Relaxed structures from a DFT study of these cases:
- C on O's site with added H near the interface of amorphous Al2O3 on β-Ga2O3(-201)
- C on O's site near the interface of amorphous Al2O3 on β-Ga2O3(-201)

They can include metastable forms and reference structures, such as a clean host or a free molecule. Learned potentials proposed many of the starting structures, and made any amorphous part.

A periodic cell (Al48CGa60HO161, charge +4, net moment 1 μB), relaxed in r2SCAN:
271
Lattice="10.5862 0 0 0.3246 10.5813 0 0 0 25.3893" pbc="T T T"
Al 0.457 9.942 0.017
Ga 5.966 8.676 0.125
Ga 3.68 6.654 0.189
Ga 9.889 2.259 0.332
Ga 7.828 0.132 0.419
Ga 1.702 4.225 0.441
O 3.385 4.854 0.825
O 5.443 6.939 0.792
O 0.997 2.664 1.094
O 0.403 5.504 1.079
O 7.599 9.07 1.06
O 4.774 9.94 1.119
O 9.595 0.463 1.182
O 3.898 1.904 1.248
O 6.228 4.001 1.16
O 8.393 6.105 1.165
O 6.665 1.411 1.292
O 2.616 7.675 1.275
O 10.484 8.486 1.315
O 1.859 10.424 1.308
O 8.847 3.359 1.444
Ga 6.473 5.862 1.974
Ga 4.354 3.749 2.067
Ga 3.219 9.261 2.133
Ga 2.1 1.588 2.216
Ga 1.048 7.161 2.209
Ga 8.71 8.012 2.17
Ga 5.093 0.777 2.405
Ga 7.287 2.883 2.471
Ga 9.396 4.934 2.473
Ga 10.854 10.098 2.618
O 4.974 5.281 3.12
O 7.157 7.315 3.145
O 2.796 3.189 3.175
O 3.351 0.371 3.307
O 9.911 6.707 3.26
O 5.538 2.5 3.358
O 7.699 4.592 3.388
O 2.076 6.033 3.445
O 4.287 8.182 3.42
O 1.512 8.812 3.378
O 0.663 1.054 3.49
O 9.272 9.44 3.488
O 10.542 3.944 3.588
O 6.454 10.253 3.568
O 8.326 1.782 3.658
Ga 3.808 6.47 3.893
Ga 6.011 8.496 3.913
Ga 1.69 4.345 4.04
Ga 7.808 0.109 4.142
Ga 10.044 2.262 4.075
Ga 3.255 0.487 5.14
Ga 9.796 6.866 5.112
Ga 5.425 2.626 5.192
Ga 7.616 4.72 5.215
Ga 1.435 8.919 5.194
O 4.945 0.948 5.799
O 9.303 5.209 5.765
O 3.707 6.566 5.834
O 0.869 7.286 5.791
O 5.905 8.621 5.841
O 3.094 9.415 5.784
O 7.091 3.056 5.886
O 1.53 4.468 5.933
O 10.842 10.139 5.916
O 2.145 1.681 5.981
O 9.957 2.381 5.956
O 4.271 3.803 5.963
O 6.473 5.918 5.961
O 8.657 8.04 5.984
O 7.66 0.324 6.055
Ga 6.24 10.248 6.784
Ga 0.59 1.097 6.887
Ga 8.322 2.057 6.931
Ga 4.894 5.366 6.905
Ga 1.957 6.171 6.894
Ga 4.15 8.274 6.874
Ga 9.287 9.581 6.899
Ga 2.715 3.232 6.975
Ga 10.376 4.171 6.986
Ga 7.109 7.42 6.965
O 9.427 0.701 7.921
O 0.953 2.872 7.993
O 8.832 3.578 8.018
O 3.149 4.963 7.989
O 0.414 5.694 8.036
O 5.336 7.112 7.955
O 2.665 7.64 7.958
O 7.48 9.29 7.98
O 4.751 9.852 7.952
O 3.793 2.123 8.188
O 5.952 4.353 8.208
O 1.534 -0.001 8.274
O 8.155 6.449 8.252
O 10.354 8.64 8.322
Ga 3.285 0.453 8.796
O 6.965 1.86 8.849
Ga 7.659 4.775 8.795
Ga 9.845 6.893 8.825
Ga 1.607 8.791 8.78
Ga 5.206 2.901 8.948
Ga 10.358 10.574 9.521
H 8.655 1.853 9.848
Ga 0.703 3.037 9.85
Ga 2.904 5.191 9.846
Ga 5.109 7.272 9.818
Ga 7.306 9.386 9.849
C 7.563 1.843 9.969
O 0.275 1.339 10.438
O 2.414 3.504 10.404
O 4.614 5.603 10.42
O 6.811 7.698 10.396
O 8.987 9.837 10.469
O 3.087 0.666 10.642
O 1.771 6.438 10.616
O 3.897 8.468 10.559
O 1.13 9.22 10.556
O 6.089 10.558 10.576
O 10.151 4.259 10.656
O 7.454 4.815 10.664
O 9.628 7.023 10.69
O 5.157 2.871 10.754
Ga 4.583 9.99 11.625
Ga 1.347 0.338 11.713
Ga 6.372 1.538 11.68
Ga 3.451 2.479 11.714
Ga 0.252 5.813 11.671
Ga 7.825 6.715 11.707
Ga 2.428 7.892 11.726
Ga 5.62 4.578 11.753
Ga 10.013 8.744 11.78
Ga 8.657 3.904 11.892
O 4.692 1.2 12.717
O 1.941 1.859 12.68
O 9.663 2.58 12.743
O 6.939 3.321 12.735
O 4.076 4 12.728
O 6.295 6.098 12.684
O 8.451 8.211 12.702
O 2.831 9.621 12.673
O 10.686 10.3 12.664
O 7.484 0.474 12.784
O 1.258 4.722 12.84
O 9.09 5.515 12.819
O 0.679 7.58 12.789
O 5.63 8.918 12.808
O 3.444 6.857 12.946
Ga 9.172 0.916 13.345
Ga 0.752 3.053 13.399
Ga 7.288 9.408 13.437
Ga 2.912 5.187 13.513
Ga 5.133 7.289 13.5
Al 4.64 1.25 14.531
Al 2.786 9.759 14.47
Al 6.869 3.415 14.574
Al 0.562 7.675 14.64
Al 9.123 5.556 14.67
O 4.446 10.186 14.941
O 6.276 1.785 14.976
O 8.546 3.91 15.045
O 1.283 0.283 15.142
O 0.185 6.008 15.126
O 9.055 0.999 15.173
O 0.69 2.943 15.21
O 5.652 4.573 15.228
O 2.167 8.26 15.173
O 2.856 5.09 15.305
O 7.985 6.728 15.342
O 5.31 7.409 15.326
O 7.234 9.539 15.264
O 3.502 2.352 15.354
O 9.971 8.786 15.401
Al 1.839 1.761 16.007
Al 6.41 6.12 15.973
Al 7.294 0.719 16.103
Al 4.05 3.924 16.125
Al 9.622 2.774 16.23
Al 5.549 9.088 16.19
Al 10.499 10.387 16.16
Al 8.447 8.316 16.445
Al 1.355 5.19 16.487
O 7.938 2.307 17.027
Al 2.338 8.339 16.991
O 5.657 0.169 17.096
O 0.083 1.408 17.119
O 10.466 4.207 17.197
O 8.7 10.226 17.243
O 6.723 8.095 17.346
O 3.942 9.095 17.264
O 2.641 4.182 17.447
O 6.93 5.264 17.413
O 1.493 6.815 17.358
O 2.596 1.078 17.546
O 1.029 9.494 17.452
O 5.093 3.51 17.691
O 9.297 7.216 17.713
Al 4.084 0.183 17.927
Al 6.971 3.425 18.107
Al 1.076 0.47 18.267
Al 8.215 5.948 18.388
Al 3.802 4.12 18.745
Al 0.312 7.438 18.694
Al 7.686 0.461 18.779
Al 10.207 4.117 18.936
O 8.455 4.25 18.999
Al 6.583 8.242 19.13
O 6.647 1.894 19.195
O 10.665 5.775 19.567
O 2.048 7.929 19.634
O 4.352 0.455 19.675
O 4.141 5.576 19.668
O 7.468 6.802 19.739
O 4.883 8.34 19.718
O 7.518 9.604 19.732
O 1.055 0.2 19.943
O 9.104 0.721 19.88
O 0.448 2.885 19.88
O 10.238 8.641 19.918
O 3.471 2.939 20.015
Al 3.559 7.183 20.132
Al 5.195 2.073 20.295
Al 1.932 3.092 20.833
Al 4.398 9.717 20.802
Al 1.196 9.107 20.884
Al 10.557 1.311 20.97
O 5.801 3.723 20.957
Al 8.982 9.542 20.951
Al 5.002 5.302 21.337
Al 0.303 5.826 21.318
Al 7.955 6.47 21.414
O 1.646 4.676 21.679
O 4.049 6.866 21.814
O 2.88 9.454 21.758
O 9.226 5.233 21.853
O 10.558 10.248 21.92
O 5.378 1.477 21.985
O 1.551 1.829 21.961
O 0.861 7.358 21.991
O 8.622 8.008 21.959
O 6.374 6.235 22.085
O 5.516 9.316 22.1
O 9.458 2.198 22.215
O 8.115 10.561 22.3
Al 6.131 0.07 22.758
Al 5.593 3.14 22.763
O 4.275 4.402 22.761
Al 5.457 7.635 22.835
Al 8.874 3.735 22.897
Al 9.227 0.64 23.23
Al 2.64 4.764 23.174
O 7.183 3.701 23.487
Al 3.093 9.41 23.556
Al 1.737 1.718 23.69
Al 0.969 7.372 23.733
Al 8.611 8.249 23.719
O 6.899 7.947 24.006
O 3.049 0.528 24.107
O 2.056 3.405 24.151
O 2.18 6.134 24.215
O 4.251 8.154 24.199
O 9.864 7.017 24.253
O 1.511 8.956 24.256
O 0.222 1.028 24.352
O 5.265 2.418 24.414
O 9.747 4.104 24.419
O 9.388 9.716 24.404
O 6.201 10.494 24.517
O 8.249 1.662 24.679
Al 4.486 0.972 25.138
Al 6.82 2.875 25.128
Al 9.589 5.625 25.296

A periodic cell (Al48CGa60HO161, net moment 1 μB), relaxed in r2SCAN:
271
Lattice="10.5862 0 0 0.3246 10.5813 0 0 0 25.3893" pbc="T T T"
Al 0.466 9.935 0.026
Ga 5.973 8.681 0.117
Ga 3.686 6.652 0.205
Ga 9.889 2.255 0.343
Ga 7.838 0.141 0.42
Ga 1.702 4.231 0.442
O 3.393 4.85 0.81
O 5.456 6.937 0.769
O 7.607 9.075 1.035
O 0.997 2.666 1.079
O 0.411 5.514 1.06
O 4.774 9.949 1.1
O 9.599 0.469 1.177
O 3.897 1.908 1.238
O 6.222 4.01 1.157
O 8.394 6.114 1.154
O 6.663 1.426 1.268
O 2.613 7.69 1.26
O 10.492 8.495 1.302
O 1.858 10.43 1.304
O 8.828 3.374 1.415
Ga 6.469 5.87 1.994
Ga 4.351 3.757 2.082
Ga 2.092 1.599 2.227
Ga 1.05 7.177 2.226
Ga 8.707 8.023 2.174
Ga 3.216 9.27 2.15
Ga 5.084 0.786 2.417
Ga 7.286 2.887 2.483
Ga 9.388 4.939 2.482
Ga 10.85 10.112 2.631
O 4.958 5.302 3.115
O 7.143 7.337 3.128
O 2.781 3.206 3.157
O 9.908 6.716 3.243
O 3.338 0.38 3.3
O 5.527 2.514 3.347
O 7.686 4.606 3.381
O 2.086 6.027 3.415
O 4.294 8.178 3.393
O 1.507 8.824 3.383
O 0.648 1.075 3.48
O 9.261 9.453 3.458
O 6.463 10.256 3.535
O 8.333 1.77 3.632
O 10.542 3.929 3.566
Ga 3.799 6.484 3.942
Ga 6.004 8.51 3.952
Ga 10.033 2.264 4.145
Ga 1.68 4.355 4.066
Ga 7.806 0.107 4.185
Ga 9.77 6.894 5.114
Ga 3.219 0.52 5.154
Ga 5.402 2.646 5.201
Ga 7.596 4.731 5.232
Ga 1.41 8.941 5.221
O 9.294 5.221 5.728
O 0.869 7.273 5.735
O 3.094 9.422 5.742
O 4.923 0.962 5.776
O 5.877 8.65 5.85
O 7.076 3.061 5.865
O 4.245 3.841 5.943
O 1.515 4.489 5.937
O 6.442 5.944 5.941
O 3.677 6.6 5.858
O 8.62 8.078 5.931
O 10.816 10.164 5.919
O 2.097 1.722 5.962
O 9.908 2.402 5.995
O 7.637 0.315 6.058
Ga 6.24 10.286 6.817
Ga 4.869 5.391 6.924
Ga 7.089 7.455 6.946
Ga 4.085 8.318 6.94
Ga 0.554 1.113 6.962
Ga 2.703 3.252 6.984
Ga 10.349 4.167 6.973
Ga 1.915 6.228 6.956
Ga 9.283 9.582 6.967
Ga 8.217 2.058 7.059
O 9.41 0.714 7.926
O 0.944 2.891 8.005
O 8.802 3.649 8.001
O 3.126 5.003 7.992
O 0.393 5.663 8.034
O 5.293 7.126 7.963
O 2.552 7.755 7.976
O 7.465 9.249 7.972
O 4.755 9.87 7.955
O 1.599 0.05 8.203
O 3.804 2.167 8.184
O 5.916 4.398 8.23
O 8.125 6.468 8.227
O 10.32 8.52 8.199
O 6.921 1.753 8.667
Ga 3.297 0.489 8.775
Ga 7.617 4.813 8.807
Ga 9.825 6.864 8.814
Ga 1.424 8.959 8.783
Ga 5.354 2.795 8.88
Ga 9.236 0.747 9.801
Ga 5.123 7.238 9.829
Ga 7.313 9.335 9.837
Ga 0.719 3.027 9.86
Ga 2.939 5.135 9.855
C 7.673 1.867 9.986
H 8.08 2.876 9.986
O 0.285 1.316 10.403
O 2.422 3.464 10.424
O 6.817 7.662 10.41
O 9.044 9.66 10.382
O 4.626 5.582 10.456
O 3.091 0.633 10.629
O 3.956 8.419 10.611
O 1.241 9.08 10.643
O 6.078 10.473 10.577
O 5.161 2.849 10.715
O 10.155 4.223 10.688
O 7.466 4.918 10.697
O 1.801 6.336 10.665
O 9.65 6.961 10.685
Ga 6.428 1.459 11.519
Ga 1.33 0.259 11.622
Ga 4.585 9.954 11.636
Ga 3.479 2.416 11.687
Ga 5.634 4.537 11.748
Ga 0.264 5.777 11.684
Ga 7.829 6.682 11.709
Ga 2.434 7.862 11.669
Ga 10.064 8.705 11.689
Ga 8.647 3.885 11.887
O 10.673 10.274 12.632
O 4.715 1.165 12.696
O 1.941 1.79 12.651
O 6.957 3.338 12.735
O 4.084 3.951 12.736
O 6.291 6.07 12.725
O 8.488 8.178 12.689
O 2.849 9.602 12.678
O 7.48 0.446 12.78
O 9.648 2.547 12.754
O 9.101 5.479 12.845
O 0.667 7.531 12.802
O 5.639 8.897 12.847
O 1.246 4.674 12.877
O 3.422 6.839 12.969
Ga 9.167 0.875 13.342
Ga 0.763 2.981 13.369
Ga 7.318 9.366 13.413
Ga 2.915 5.15 13.488
Ga 5.118 7.264 13.493
Al 2.775 9.74 14.447
Al 4.647 1.224 14.498
Al 6.87 3.393 14.545
Al 0.552 7.657 14.617
Al 9.128 5.528 14.669
O 4.43 10.168 14.942
O 6.276 1.77 14.982
O 1.27 0.248 15.148
O 8.538 3.887 15.067
O 10.768 5.995 15.148
O 9.053 0.984 15.175
O 0.689 2.9 15.195
O 5.653 4.542 15.223
O 2.153 8.245 15.175
O 2.855 5.061 15.295
O 5.303 7.383 15.336
O 7.237 9.51 15.255
O 3.502 2.318 15.35
O 7.987 6.698 15.351
O 9.966 8.764 15.404
Al 6.405 6.087 15.948
Al 1.832 1.723 16
Al 7.277 0.689 16.116
Al 4.044 3.898 16.108
Al 9.623 2.739 16.211
Al 5.541 9.073 16.172
Al 10.482 10.365 16.17
Al 8.44 8.312 16.441
Al 1.354 5.178 16.473
O 7.95 2.278 17.046
Al 2.327 8.328 16.983
O 5.623 0.151 17.059
O 0.081 1.385 17.121
O 10.472 4.181 17.182
O 8.7 10.214 17.236
O 6.73 8.098 17.346
O 3.933 9.071 17.266
O 2.632 4.175 17.45
O 6.911 5.255 17.413
O 1.496 6.798 17.362
O 2.58 1.054 17.544
O 1.018 9.472 17.456
O 5.079 3.51 17.668
O 9.296 7.198 17.712
Al 4.073 0.165 17.917
Al 6.961 3.406 18.095
Al 1.053 0.444 18.29
Al 8.201 5.944 18.375
Al 3.803 4.114 18.733
Al 0.315 7.425 18.698
Al 7.784 0.531 18.827
Al 10.212 4.102 18.918
O 8.459 4.251 18.983
Al 6.614 8.272 19.122
O 6.621 1.911 19.167
O 10.695 5.745 19.557
O 2.097 7.911 19.625
O 4.358 0.447 19.666
O 4.17 5.563 19.661
O 7.471 6.807 19.729
O 4.911 8.341 19.713
O 7.537 9.631 19.714
O 9.143 0.687 19.884
O 0.462 2.869 19.854
O 10.292 8.587 19.927
O 1.163 0.173 19.956
O 3.484 2.936 20.009
Al 3.599 7.176 20.119
Al 5.21 2.064 20.281
Al 1.934 3.063 20.822
Al 4.405 9.715 20.796
Al 10.523 1.272 20.906
Al 1.226 9.105 20.853
Al 9.051 9.603 20.874
O 5.814 3.718 20.964
Al 5.028 5.297 21.339
Al 0.323 5.818 21.306
Al 7.983 6.494 21.402
O 1.662 4.655 21.667
O 9.238 5.235 21.837
O 4.085 6.859 21.802
O 2.91 9.427 21.77
O 8.643 8.03 21.93
O 10.597 10.238 21.921
O 5.394 1.472 21.976
O 1.567 1.819 21.956
O 0.902 7.323 21.999
O 6.404 6.235 22.08
O 5.544 9.315 22.078
O 9.493 2.206 22.232
O 8.142 10.553 22.314
Al 6.159 0.065 22.745
Al 5.609 3.132 22.763
O 4.29 4.403 22.763
Al 5.481 7.642 22.826
Al 8.891 3.731 22.895
Al 9.258 0.645 23.217
Al 2.649 4.754 23.168
O 7.195 3.699 23.488
Al 3.102 9.408 23.559
Al 1.74 1.715 23.68
Al 0.981 7.366 23.733
Al 8.629 8.282 23.681
O 6.919 7.96 23.989
O 3.058 0.528 24.102
O 2.065 3.401 24.148
O 2.197 6.129 24.206
O 9.868 7.031 24.239
O 4.27 8.159 24.183
O 1.524 8.95 24.257
O 0.238 1.022 24.356
O 5.277 2.414 24.409
O 9.758 4.132 24.405
O 9.412 9.723 24.402
O 6.202 10.495 24.499
O 8.262 1.666 24.675
Al 4.495 0.967 25.145
Al 6.828 2.874 25.145
Al 9.592 5.643 25.294

A periodic cell (Al48CGa60HO161, charge +2, net moment 1 μB), relaxed in r2SCAN:
271
Lattice="10.5862 0 0 0.3246 10.5813 0 0 0 25.3893" pbc="T T T"
Al 0.47 9.944 0.023
Ga 5.979 8.681 0.12
Ga 3.688 6.659 0.198
Ga 9.895 2.265 0.339
Ga 7.843 0.14 0.423
Ga 1.703 4.241 0.43
O 3.388 4.86 0.835
O 5.454 6.943 0.796
O 0.999 2.684 1.103
O 0.405 5.518 1.081
O 7.601 9.084 1.069
O 4.779 9.945 1.125
O 9.605 0.473 1.195
O 3.9 1.911 1.248
O 6.229 4.009 1.166
O 8.395 6.117 1.168
O 6.668 1.414 1.301
O 2.622 7.683 1.285
O 10.492 8.496 1.324
O 1.866 10.433 1.32
O 8.849 3.366 1.453
Ga 6.475 5.87 1.992
Ga 4.353 3.758 2.079
Ga 3.223 9.271 2.147
Ga 2.101 1.602 2.222
Ga 1.051 7.175 2.224
Ga 8.712 8.022 2.175
Ga 5.095 0.783 2.41
Ga 7.291 2.886 2.478
Ga 9.4 4.94 2.477
Ga 10.856 10.111 2.627
O 4.966 5.298 3.135
O 2.796 3.2 3.186
O 7.154 7.33 3.153
O 3.35 0.387 3.312
O 9.908 6.719 3.257
O 5.532 2.516 3.356
O 7.691 4.608 3.385
O 2.078 6.037 3.442
O 4.29 8.189 3.42
O 1.508 8.829 3.399
O 0.661 1.069 3.5
O 9.273 9.452 3.491
O 10.541 3.946 3.596
O 6.457 10.264 3.574
O 8.328 1.785 3.666
Ga 3.799 6.488 3.924
Ga 6.008 8.51 3.936
Ga 10.042 2.267 4.114
Ga 1.686 4.356 4.058
Ga 7.81 0.112 4.171
Ga 3.228 0.522 5.149
Ga 9.771 6.901 5.111
Ga 5.4 2.654 5.19
Ga 7.596 4.748 5.216
Ga 1.408 8.954 5.223
O 9.286 5.237 5.745
O 4.926 0.975 5.795
O 0.855 7.297 5.764
O 5.879 8.643 5.849
O 3.085 9.441 5.768
O 7.068 3.082 5.867
O 1.518 4.495 5.941
O 3.676 6.604 5.859
O 2.116 1.723 5.974
O 9.928 2.399 5.984
O 4.251 3.84 5.955
O 6.443 5.944 5.951
O 8.62 8.078 5.951
O 10.817 10.172 5.958
O 7.64 0.333 6.066
Ga 6.233 10.275 6.787
Ga 4.865 5.399 6.917
Ga 1.92 6.234 6.945
Ga 7.085 7.451 6.949
Ga 4.088 8.317 6.931
Ga 0.578 1.124 6.955
Ga 8.252 2.084 6.971
Ga 2.706 3.261 6.981
Ga 10.361 4.185 6.964
Ga 9.276 9.578 6.964
O 9.381 0.752 7.944
O 0.945 2.896 8.002
O 8.803 3.646 7.983
O 3.128 5.005 7.993
O 0.395 5.676 8.035
O 5.295 7.13 7.964
O 2.559 7.755 7.977
O 7.459 9.279 7.976
O 4.763 9.876 7.953
O 1.588 0.06 8.226
O 3.806 2.158 8.183
O 5.923 4.39 8.214
O 8.126 6.472 8.231
O 10.305 8.554 8.235
O 6.935 1.804 8.709
Ga 3.299 0.481 8.781
Ga 7.623 4.813 8.796
Ga 9.827 6.874 8.815
Ga 1.438 8.95 8.785
Ga 5.299 2.844 8.902
Ga 9.341 0.625 9.776
H 8.425 2.666 9.756
Ga 5.117 7.237 9.833
Ga 7.268 9.342 9.838
C 7.639 1.9 9.91
Ga 0.739 3.053 9.858
Ga 2.935 5.154 9.859
O 0.266 1.349 10.416
O 2.451 3.464 10.4
O 4.638 5.568 10.43
O 6.819 7.656 10.395
O 8.995 9.676 10.413
O 3.089 0.638 10.629
O 3.956 8.434 10.596
O 1.231 9.097 10.637
O 6.08 10.521 10.575
O 5.201 2.829 10.728
O 10.16 4.237 10.665
O 7.471 4.859 10.674
O 1.797 6.357 10.65
O 9.649 6.976 10.682
Ga 1.341 0.263 11.645
Ga 6.42 1.475 11.593
Ga 4.588 9.963 11.648
Ga 3.478 2.423 11.706
Ga 0.269 5.789 11.691
Ga 7.837 6.689 11.711
Ga 2.438 7.872 11.679
Ga 10.07 8.699 11.724
Ga 5.64 4.543 11.754
Ga 8.661 3.889 11.892
O 1.933 1.806 12.633
O 10.667 10.29 12.607
O 4.71 1.168 12.704
O 9.662 2.548 12.734
O 6.959 3.301 12.716
O 4.085 3.962 12.713
O 6.3 6.072 12.697
O 8.487 8.186 12.683
O 2.852 9.604 12.679
O 7.504 0.441 12.757
O 1.263 4.673 12.849
O 9.103 5.489 12.827
O 0.676 7.535 12.805
O 5.66 8.892 12.816
O 3.443 6.835 12.943
Ga 9.179 0.887 13.361
Ga 0.766 2.995 13.384
Ga 7.324 9.372 13.431
Ga 2.921 5.158 13.496
Ga 5.131 7.269 13.496
Al 4.647 1.215 14.524
Al 2.778 9.735 14.463
Al 6.878 3.384 14.557
Al 0.559 7.655 14.642
Al 9.129 5.533 14.671
O 4.439 10.152 14.925
O 6.284 1.758 14.963
O 8.55 3.886 15.034
O 1.273 0.258 15.131
O 0.188 5.986 15.132
O 9.058 0.984 15.177
O 0.692 2.908 15.197
O 5.66 4.542 15.206
O 2.162 8.24 15.181
O 3.5 2.319 15.345
O 2.86 5.062 15.293
O 7.986 6.704 15.336
O 5.31 7.382 15.327
O 7.24 9.514 15.258
O 9.965 8.767 15.403
Al 1.829 1.723 16.009
Al 6.411 6.087 15.951
Al 7.271 0.697 16.134
Al 4.047 3.897 16.115
Al 9.624 2.748 16.219
Al 5.54 9.072 16.183
Al 10.48 10.366 16.184
Al 1.355 5.174 16.483
Al 8.441 8.312 16.453
O 5.615 0.161 17.045
O 7.94 2.302 17.014
Al 2.329 8.327 17.004
O 0.085 1.391 17.117
O 10.467 4.184 17.183
O 8.697 10.224 17.244
O 6.728 8.098 17.346
O 3.938 9.072 17.265
O 2.635 4.173 17.446
O 6.924 5.251 17.405
O 1.486 6.797 17.355
O 2.583 1.054 17.545
O 1.022 9.483 17.451
O 5.082 3.515 17.662
O 9.294 7.195 17.71
Al 4.074 0.166 17.927
Al 6.964 3.406 18.096
Al 1.056 0.45 18.297
Al 8.207 5.935 18.381
Al 3.805 4.113 18.736
Al 0.311 7.414 18.706
Al 7.78 0.514 18.853
Al 10.211 4.092 18.924
O 8.458 4.24 18.986
Al 6.612 8.258 19.13
O 6.624 1.902 19.158
O 10.69 5.737 19.559
O 2.099 7.907 19.615
O 4.365 0.441 19.672
O 4.171 5.56 19.666
O 7.472 6.795 19.733
O 4.912 8.334 19.723
O 7.535 9.616 19.727
O 9.141 0.676 19.902
O 0.464 2.857 19.853
O 10.294 8.579 19.931
O 1.163 0.167 19.961
O 3.489 2.929 20.006
Al 3.598 7.17 20.127
Al 5.215 2.058 20.283
Al 1.939 3.055 20.82
Al 4.407 9.71 20.803
Al 10.527 1.265 20.912
Al 1.23 9.1 20.852
Al 9.055 9.588 20.883
O 5.818 3.713 20.965
Al 5.031 5.292 21.341
Al 0.327 5.811 21.309
Al 7.985 6.483 21.406
O 1.664 4.647 21.669
O 4.082 6.851 21.813
O 2.909 9.418 21.773
O 9.244 5.229 21.85
O 8.648 8.019 21.933
O 10.6 10.229 21.934
O 5.404 1.468 21.982
O 1.569 1.813 21.958
O 0.91 7.314 22.002
O 6.406 6.231 22.088
O 5.533 9.311 22.1
O 9.496 2.2 22.247
O 8.144 10.532 22.337
Al 6.158 0.059 22.755
Al 5.612 3.13 22.759
O 4.295 4.399 22.768
Al 5.482 7.632 22.83
Al 8.897 3.728 22.9
Al 9.263 0.638 23.218
Al 2.653 4.752 23.163
O 7.198 3.7 23.492
Al 3.106 9.401 23.559
Al 1.743 1.712 23.678
Al 0.983 7.364 23.734
Al 8.629 8.289 23.677
O 6.922 7.959 24.003
O 3.057 0.523 24.112
O 2.068 3.399 24.154
O 2.192 6.117 24.226
O 4.268 8.146 24.203
O 9.871 7.038 24.25
O 1.529 8.944 24.273
O 0.242 1.026 24.371
O 5.277 2.417 24.416
O 9.754 4.124 24.431
O 9.412 9.726 24.423
O 6.203 10.495 24.519
O 8.26 1.674 24.7
Al 4.492 0.974 25.139
Al 6.83 2.882 25.131
Al 9.591 5.65 25.295
